Calculations on trigonal BaLaPd2Sb2 in P-3m1 with DFT-PBEsol yield a bulk modulus K of 70 GPa. Calculations on orthorhombic ZrO2 in Pbcn with hybrid DFT (HSE06) yield a bulk modulus K of 167 GPa. As measured, ZrO2 (phase not stated) has a bulk modulus of 212 GPa. Calculations on monoclinic Rh7In3 in C2/m with DFT-PBEsol yield a bulk modulus K of 208 GPa. With PET-OMat-S (machine-learned potential), we obtain for Mn5Si in P-62m a bulk modulus K of 140 GPa. Calculations on triclinic SnGeSe2Te2 in P1 with PET-MAD-S 1.6 (machine-learned potential) yield a bulk modulus K of 17 GPa. With PET-OMat-S (machine-learned potential), we obtain for trigonal VSiGe in P3112 a bulk modulus K of 155 GPa. With PET-MAD-S 1.6+D3(BJ) (machine-learned potential), we obtain for trigonal GeBiTe3 in P-31m a bulk modulus K of 24 GPa. Calculations on β-Mg2P2O7 in C2/m with SevenNet-0+D3(BJ) (machine-learned potential) yield a bulk modulus K of 118 GPa.